DFT results

| Crystal | System | Functional | Remark | Result |
|---|---|---|---|---|
| amorphous Al2O3 with 7.2 OH per nm² | bis(acetylacetonato)dioxomolybdenum adsorbed on a full inhibitor layer of acetic acid (bound by AcOH + OH* → C2H3O2* + H2O; 5.4 per nm²), 1.11 nm² cell | transition-state theory on HSE06-D3(BJ)//r2SCAN+rVV10 | not checked against measurements; crowded by its periodic images; one patch of a glass that a learned potential made; the reference layer relaxed to a lower form; the slab has a lower form; with estimated vibrations | molecular desorption activation energy from the local Arrhenius slope at 250 °C 0.88 eV; log10 of the rate coefficient for molecular desorption in s⁻¹ at 150 °C 8.1; log10 of the rate coefficient for molecular desorption in s⁻¹ at 250 °C 10.1; log10 of the rate coefficient for molecular desorption in s⁻¹ at 350 °C 11.4 |
| clean TiN(100) surface | (1,3-cyclohexadiene)(p-cymene)ruthenium adsorbed on a full inhibitor layer of aniline (bound by aniline → C6H6N* + ½ H2; 4.5 per nm²), less one molecule per cell,, 1.78 nm² periodic slab model | rev-vdW-DF2//r2SCAN+rVV10 | not checked against measurements; its electronic state is in doubt | adsorption energy of the intact molecule, negative when bound -0.82 eV |
| amorphous SiO2 with 4.1 OH per nm² | reaction O-H* + SiHCl3 → O-SiHCl2* + HCl, 1.45 nm² cell | HSE06-D3(BJ)//r2SCAN+rVV10 | r2SCAN+rVV10 missed its lab check on barriers; a lower path may exist; one patch of a glass that a learned potential made; the reference surface relaxed to a lower form; the slab has a lower form | E<sub>TS</sub> − E(separated reactants) 0.19 eV |
| a-HfO<sub>2</sub> (6.7 OH/nm²) | reaction [C2H4S2]H* + Hf(NMe2)4 → [C2H4S2]Hf(NMe2)3* + HNMe2 (Hf(NMe2)4 = tetrakis(dimethylamido)hafnium) at a full inhibitor layer of 1,2-ethanedithiol (bound by ethanedithiol + OH* → C2H5S2* + H2O; 3.3 per nm²), less one molecule per cell,, 1.19 nm² surface unit cell, gas-phase pressure of 10 Pa | transition-state theory on r2SCAN+rVV10 | not checked against measurements; one patch of a glass that a learned potential made; with estimated vibrations | log10(net TOF / s⁻¹) at 150 °C, without competing reactions -0.8; log10(net TOF / s⁻¹) at 250 °C, without competing reactions -2.1; log10(net TOF / s⁻¹) at 350 °C, without competing reactions -3.0 |
| wurtzite CoO(0001) with 5.7 bridging OH per nm² (a model of cobalt's native oxide) | reaction O-H* + MoO2Cl2 → O-MoO2Cl* + HCl at a full inhibitor layer of butylphosphonic acid (bound by BuPO3H2 → PC4H10O3* + H*; 2.8 per nm²), 1.40 nm² cell, gas at 10 Pa | transition-state theory on HSE06-D3(BJ)//r2SCAN+rVV10 | not checked against measurements; an unconfirmed saddle; its electronic state is in doubt; other bonds change too; with estimated vibrations | log10(net TOF / s⁻¹) at 250 °C, without competing reactions -4.0; log10(net TOF / s⁻¹) at 400 °C, without competing reactions -3.5; log10(net TOF / s⁻¹) at 550 °C, without competing reactions -3.2 |
| pristine Ru(0001) | reaction Ru(acac)3 → C15H20O6Ru* + H* (by C-H scission; Ru(acac)3 = tris(acetylacetonato)ruthenium) at a full inhibitor layer of aniline (bound by aniline → C6H6N* + ½ H2; 1.9 per nm²), 1.57 nm² surface unit cell, gas-phase pressure of 10 Pa | transition-state theory on optB88-vdW//r2SCAN+rVV10 | not checked against measurements; assumes that the H is carried off; from a constrained structure, not a true saddle; the top may be a constrained point on the way into the layer; with estimated vibrations | log10(net TOF / s⁻¹) at 150 °C, without competing reactions 3.7; log10(net TOF / s⁻¹) at 250 °C, without competing reactions 1.9; log10(net TOF / s⁻¹) at 350 °C, without competing reactions 0.6 |
| 2×1-reconstructed Ge(100) with both atoms of each dimer terminated by one H apiece | reaction Ge-H* + Hf(NMe2)4 → Ge-Hf(NMe2)3* + HNMe2 (Hf(NMe2)4 = tetrakis(dimethylamido)hafnium), 1.28 nm² periodic slab model | optB88-vdW//r2SCAN+rVV10 | r2SCAN+rVV10 missed its lab check on barriers | activation barrier relative to the adsorbed state 0.25 eV; E<sub>TS</sub> − E(separated reactants) -0.60 eV |
| pristine W(110) | reaction MoCl5 → MoCl4* + Cl* at a full inhibitor layer of aniline (bound by aniline → C6H6N* + ½ H2; 2.7 per nm²), 1.48 nm² periodic slab model | optB88-vdW//r2SCAN+rVV10 | not checked against measurements; from a constrained structure, not a true saddle; the inhibitors move aside, over an unknown barrier | E<sub>TS</sub> − E(separated reactants) -3.72 eV; activation barrier relative to the adsorbed state 0.14 eV; transition-state energy difference between the inhibited and uninhibited surfaces (inhibited − uninhibited, each at its best site) 2.27 eV |
| pristine Cu(111) | reaction RuO4 → RuO3* + O* at a full inhibitor layer of octylphosphonic acid (bound by OctPO3H2 → PC8H18O3* + ½ H2; 5.4 per nm²), 1.48 nm² periodic slab model | optB88-vdW//r2SCAN+rVV10 | not checked against measurements; a higher saddle may lie on the way; the inhibitors move aside, over an unknown barrier | E<sub>TS</sub> − E(separated reactants) 1.85 eV; activation barrier relative to the adsorbed state 2.29 eV; transition-state energy difference between the inhibited and uninhibited surfaces (inhibited − uninhibited, each at its best site) 3.74 eV |
| amorphous MoO3 with 4.1 OH per nm² (a model of molybdenum's native oxide) | reaction RuCp2 → C10H9Ru* + H* (by C-H scission, and then H2O leaves to the gas, taking the surface's OH with it; RuCp2 = bis(cyclopentadienyl)ruthenium), 1.46 nm² cell | HSE06-D3(BJ)//r2SCAN+rVV10 | r2SCAN+rVV10 missed its lab check on barriers; a lower path may exist; a spin crossing wasn't calculated; a structure isn't fully relaxed; from a constrained structure, not a true saddle; its electronic state is in doubt; one patch of a glass that a learned potential made; the path was followed in a higher electronic state | E<sub>TS</sub> − E(separated reactants) 0.49 eV |
| pristine Co(0001) | reaction Mo(PhEt)2 → C16H19Mo* + H* (by C-H scission; Mo(PhEt)2 = bis(ethylbenzene)molybdenum), 1.47 nm² periodic slab model | r2SCAN+rVV10 | not checked against measurements; a structure isn't fully relaxed | ΔE<sub>r</sub> for forming the adsorbed products from the non-interacting reactants, with the surface annealed -2.53 eV |
| bare CoSi<sub>2</sub>(111) slab with a Si-Co-Si top trilayer | reaction [C4H9S]* + MoCl5 → Cl* + [C4H9S]MoCl4 at a full inhibitor layer of butanethiol (bound by BuSH → C4H9S* + H*; 3.6 per nm²), 1.10 nm² surface unit cell, gas-phase pressure of 10 Pa | transition-state theory on rev-vdW-DF2//r2SCAN+rVV10 | not checked against measurements; each molecule is taken to wait as the bound ion; other bonds change too; the adsorbed precursor is ionized, so this holds only at about one per cell; with estimated vibrations | log10(net TOF / s⁻¹) at 250 °C, without competing reactions -7.2; log10(net TOF / s⁻¹) at 400 °C, without competing reactions -5.7; log10(net TOF / s⁻¹) at 550 °C, without competing reactions -4.9 |
| (0001)-oriented hexagonal La<sub>2</sub>O<sub>3</sub> with a hydroxyl-terminated surface carrying 10.0 OH sites per nm² | reaction HfCl4 → HfCl3* + Cl* at a full inhibitor layer of aniline (bound by aniline + OH* → C6H6N* + H2O; 3.3 per nm²), 1.20 nm² surface unit cell, gas-phase pressure of 10 Pa | transition-state theory on ωB97M-V//r2SCAN+rVV10 | not checked against measurements; from a constrained structure, not a true saddle; other bonds change too; the slab has a lower form; the surface has many forms, and lower ones may exist; the top may be a constrained point on the way into the layer; with estimated vibrations | common logarithm of the forward reaction rate coefficient (per second, from the adsorbed state) at 250 °C 3.7 |
| Ru(0001) surface covered by disordered RuO<sub>2</sub> with 3.8 OH/nm² (Ru native-oxide model) | reaction O-H* + Ru(tmm)(CO)3 → O-Ru(CO)3(tmm·H)* (Ru(tmm)(CO)3 = tricarbonyl(trimethylenemethane)ruthenium) at a full inhibitor layer of pyridine (bound by pyridine → pyridine*; 1.9 per nm²), 1.57 nm² surface unit cell, gas-phase pressure of 10 Pa | transition-state theory on optB88-vdW//r2SCAN+rVV10 | not checked against measurements; its electronic state is in doubt; one patch of a glass that a learned potential made; the product can fall back, so it assumes a further step that takes 1 s; the reference layer relaxed to a lower form; with estimated vibrations | log10(net TOF / s⁻¹) at 150 °C, without competing reactions -5.5; log10(net TOF / s⁻¹) at 250 °C, without competing reactions -6.6; log10(net TOF / s⁻¹) at 350 °C, without competing reactions -7.7 |
| GaN(0001) with a mixed 3:1 OH:H<sub>2</sub>O termination, one group on every top Ga atom | reaction O-H* + Hf(NMe2)4 → O-Hf(NMe2)3* + HNMe2 (with further changes of bonds; Hf(NMe2)4 = tetrakis(dimethylamido)hafnium), 1.05 nm² periodic slab model | optB88-vdW//r2SCAN+rVV10 | not checked against measurements; other bonds change too; the polar slab has an unscreened field; the slab has a lower form | overall reaction energy, separated reactants to separated products -3.93 eV |
| Si(100)-2×1 fully covered by H–Si–Si–NH<sub>2</sub> dimers with the same orientation along the row | HfCl4 adsorbed on a full inhibitor layer of butanethiol (bound by BuSH + NH2* → C4H9S* + NH3; 3.4 per nm²), 1.18 nm² periodic slab model | transition-state theory on ωB97M-V//r2SCAN+rVV10 | not checked against measurements; with estimated vibrations | molecular desorption activation energy from the local Arrhenius slope at 250 °C 0.94 eV; log10 of the rate coefficient for molecular desorption in s⁻¹ at 150 °C 5.8; log10 of the rate coefficient for molecular desorption in s⁻¹ at 250 °C 8.0; log10 of the rate coefficient for molecular desorption in s⁻¹ at 350 °C 9.4 |
| β-Si<sub>3</sub>N<sub>4</sub>(0001) (surface groups per nm²: 6.0 Si-H, 6.0 NH) | reaction Si-H* + HfCp(NMe2)3 → Si-Hf(C5H5)(NMe2)2* + HNMe2 (HfCp(NMe2)3 = (cyclopentadienyl)tris(dimethylamido)hafnium), 1.50 nm² surface unit cell, gas-phase pressure of 10 Pa | transition-state theory on ωB97M-V//r2SCAN+rVV10 | r2SCAN+rVV10 missed its lab check on sticking probabilities; a lower path may exist; with estimated vibrations | log10(net TOF / s⁻¹) at 150 °C, without competing reactions -20.8; log10(net TOF / s⁻¹) at 250 °C, without competing reactions -17.9; log10(net TOF / s⁻¹) at 350 °C, without competing reactions -15.9; log10(net TOF / s⁻¹) at 450 °C, without competing reactions -14.4 |
| AlN(0001), with NH2 on three in four of the top Al atoms and NH3 on the rest, carrying the product of Ru(chd)(CO)3 → Ru(chd)(CO)2* + CO | H2 adsorbed, 1.00 nm² surface unit cell, gas-phase pressure of 10 Pa | transition-state theory on rev-vdW-DF2//r2SCAN+rVV10 | not checked against measurements; the polar slab has an unscreened field | log10(θ) at adsorption-desorption equilibrium for the intact molecule, 250 °C, reactions ignored -8.1 |
| H/Si<sub>0.5</sub>Ge<sub>0.5</sub>(100)-(2×1) (two H per dimer, one on each atom) | reaction Ge-H* + MoF6 → Ge-F* + MoHF5, 1.22 nm² surface unit cell, gas-phase pressure of 10 Pa | transition-state theory on r2SCAN+rVV10 | this method missed its lab check on sticking probabilities; a higher saddle may lie on the way; an electron probably moves on adsorption; one random arrangement of the alloy; the path was followed in a higher electronic state; with estimated vibrations | log10(net TOF / s⁻¹) at 150 °C, without competing reactions -6.1; log10(net TOF / s⁻¹) at 250 °C, without competing reactions -4.2; log10(net TOF / s⁻¹) at 350 °C, without competing reactions -3.2; log10(net TOF / s⁻¹) at 450 °C, without competing reactions -2.7 |
| bare NiAl(110) | reaction [C4H9S]* + Ru(EtCp)2 → EtCp* + [C4H9S]Ru(EtCp) (Ru(EtCp)2 = bis(ethylcyclopentadienyl)ruthenium) at a full inhibitor layer of butanethiol (bound by BuSH → C4H9S* + ½ H2; 6.5 per nm²), 0.92 nm² cell, gas at 10 Pa | transition-state theory on optB88-vdW//r2SCAN+rVV10 | not checked against measurements; a surface atom is drawn up, over an unknown barrier; an inhibitor lifts off the surface, over an unknown barrier; crowded by its periodic images; from a constrained structure, not a true saddle; with estimated vibrations | common logarithm of the forward reaction rate coefficient (per second, from the adsorbed state) at 250 °C -27.7 |